Calculated properties

According to PBEsol+U+SOC, Pr2O2S (P-3m1, no. 164) (+1.5% biaxial strain in the (11-20) plane, other dimensions held) has a magnetization M of 0.77 μ_B/atom. According to PET-OMat-S+D3(BJ) (machine-learned potential), the cesium vanadium nitride CsVN2 (Fd-3m, no. 227) has an atomic volume of 18.2 Å^3/atom. According to PET-OMat-S (machine-learned potential), the Ru-Ni compound Ru7Ni3 (P-6m2, no. 187) has a formation enthalpy of 0.08 eV per atom. According to DFT (r2SCAN), Ti2InN (R-3m) has a density of electronic states g(E) within roughly 0.2 eV on either side of the Fermi level of 0.586 states/eV per atom, a mean Fermi speed of 2.644 10⁵ m/s, a Hill shear modulus of 83.12 GPa, a Young's modulus (Voigt–Reuss–Hill average) of 209.4 GPa, an elastic stiffness c11 of 259.8 GPa and an elastic stiffness c12 of 53.41 GPa. According to BEEF-vdW, the copper bismuth oxide Cu3BiO6 (Cmmm, no. 65) has a calculated energy band gap of 0.00 eV. According to hybrid DFT (HSE06), the iron nitride Fe6N (P-31m, no. 162) has a density of electronic states g(E) within roughly 0.2 eV on either side of the Fermi level of 0.264 states/eV per atom, a spin polarization ratio near the Fermi energy of -59.31 % and a max. atomic spin moment ms of 2.964 μB. At the LAK level, the gallium aluminum phosphide GaAlP2 (Cm, no. 8) (remark: doubtful) shows an electron effective mass m* of 0.35 mₑ. According to DFT (r2SCAN), Pt5Ge (C2/m) has a calculated energy band gap of 0.00 eV.